Simulation summary

According to Stillinger-Weber (force field), ordered ZnS₀.₂₅Se₀.₅Te₀.₂₅ (space group Amm2, No. 38) has an elastic Debye temperature of 300.7 K. According to r2SCAN meta-GGA, S substituting for N (6-fold site) in Mg5ZnN4 (space group Pmmn) (1 in 16) (remark: doubtful) has a substitution energy of 0.49 eV. According to r2SCAN meta-GGA, the CsCl-type uranium arsenide (110) surface (9.8 Å thick film) has a density of states within about 0.2 eV of the Fermi level of 0.772 states/eV per atom, a spin polarisation near the Fermi level of 75.06 % and a largest spin moment on one atom of 2.805 μB. According to r2SCAN meta-GGA, Ta3RhPt2 (space group P4/mmm) has an elastic constant C33 of 455.7 GPa, an elastic constant C44 of 145.6 GPa, a Poisson's ratio (Hill average) of 0.314, a longitudinal speed of sound in a polycrystal of 4.779 km/s, a transverse speed of sound in a polycrystal of 2.488 km/s and an elastic Debye temperature of 329.2 K. According to r2SCAN meta-GGA, a neutral Rh vacancy in Hf2Ti3Rh (space group R-3m) (24-atom cell) has a mean outward shift of the defect site's first shell of neighbours of -0.448 Å and a largest shift of a host atom of 0.533 Å. According to vdW-DF3-opt2, the (10-10) surface of Pd6Cu2Ge (space group P-62m) (18.8 Å film) has a density of states within about 0.2 eV of the Fermi level of 0.500 states/eV per atom. At the HISS level, a slab cut parallel to the (001) plane of Co₃PtNi₂ (~10 Å thick, outermost Co replaced by Ru) (remark: doubtful: the run may have ended in a false, metastable or unconverged electronic or spin state) shows a work function of 4.78 eV. According to r2SCAN meta-GGA, a neutral missing scandium atom (V_{Sc}) in MgScRh₄ (space group F4̄3m, No. 216) (24 atoms per supercell) has a density of states within about 0.4 eV of the Fermi level of 0.863 states/eV per atom. At the r2SCAN meta-GGA level, W₄Ir₅Zn (space group P4/mmm, No. 123) shows a volume of 14.6 Å³/atom. At the rVV10 level, a 2D form of ordered Sn₀.₈Ge₀.₂S₀.₈Se₁.₂ (space group Cm, No. 8) (1 monolayer) shows an energy of formation of -0.23 eV/atom. According to HSE06 hybrid DFT, Ti₅Nb₂ (space group C2/c, No. 15) has a theoretical band gap of 0.00 eV. According to r2SCAN meta-GGA, a sheet of BiRhBr6 has a lattice constant a of 6.895 Å and a height between the outermost atoms of 2.995 Å. According to r2SCAN meta-GGA, a neutral rhodium interstitial (Rhᵢ) in HfRh₃Ge₂ (space group P6₃/mmc, No. 194) (36 atoms per supercell) has a largest shift of a host atom of 0.409 Å. According to PBEsol+U, a neutral oxygen interstitial (Oᵢ) in NiTeO₄ (space group P1̄, No. 2) (36 atoms per supercell) has a net spin moment of the cell of 0.000 μB and a largest spin moment on one atom of 1.765 μB. At the r2SCAN meta-GGA level, the SrPd₂GaSi (100) surface (space group P4/nmm, No. 129) (6.4 Å thick film) shows a theoretical band gap of 0.00 eV. At the r2SCAN meta-GGA level, the HfVAu₄ (101) surface (space group P4/mmm, No. 123) (9.6 Å thick film) shows a net moment of 0.42 μB/atom.